Calculated properties

Crystal & Symmetry & Method & Remark & E$_f$ [eV atom⁻¹] \\
\hline
BaLaO$_6$Ti$_2$ & P4/mmm & PBEsol & - & -3.3 \\
Al$_3$Co$_4$Ti$_2$ & P-3m1 & SevenNet-l3i5 (machine-learned potential) & - & -0.6 \\
ordered In$_{0.5}$Al$_{0.5}$P$_{0.5}$Sb$_{0.5}$ & P222$_1$ & PET-MAD-S 1.6 (machine-learned potential) & - & -0.3 \\
LiCuGa2Te4 & I-42m & PET-OMat-S (machine-learned potential) & - & -0.4 \\
AgLi2PSe4 & I-42m & vdW-DF3-opt1 & - & -0.5 \\
TiSnSSe3 & Cm & rev-vdW-DF2 & - & -0.7 \\
AuBiO$_6$Sr$_2$ & C2/m & PBEsol & - & -1.7 \\
Al$_4$B$_2$InN$_7$ & R3m & rSCAN & doubtful: it includes the strain energy of another functional's geometry & -1.0 \\
BiIn$_5$Se$_4$ & Immm & PET-OMat-S (machine-learned potential) & - & -0.3 \\
BaO$_7$Ti$_2$Zr & C2 & optB88-vdW & - & -3.5 \\
C$_3$Sn$_2$ & Imma & rVV10 & - & 1.0 \\
PbSe$_6$Sr$_5$ & P-31m & LDA & - & -1.9 \\
Au$_3$BiSe$_4$ & I-42m & PET-OMat-S (machine-learned potential) & - & 0.0 \\
MnRu & Imma & optB86b-vdW & doubtful: it includes the strain energy of another functional's geometry & 0.2 \\
AgGaU & P6$_3$/mmc & HSE06 & - & -0.3 \\
AgEuMg$_2$Si & I4mm & r²SCAN & - & -0.4 \\
HfZrCoSi2 & I-4m2 & r²SCAN & - & -0.5 \\
AgIn$_4$Y$_5$ & P4/mmm & BLYP & doubtful: it includes the strain energy of another functional's geometry & -0.4 \\
Hf2Ti2C3 & C2/m & MACE-MPA-0 (machine-learned potential) & - & -0.9 \\
Au$_9$MnNb$_2$ & P4/mmm & r²SCAN & doubtful & 0.1 \\
SrClI & C2/m & PBEsol+D3(BJ) & - & -2.6 \\
SnTi$_7$ & I4/mmm & MACE-MPA-0 (machine-learned potential) & - & -0.1 \\
La2AsTe & P63/mmc & rev-vdW-DF2 & doubtful: it includes the strain energy of another functional's geometry & -1.6 \\
Au$_2$CoCuSn$_4$ & P3m1 & PET-OMat-S (machine-learned potential) & - & -0.1 \\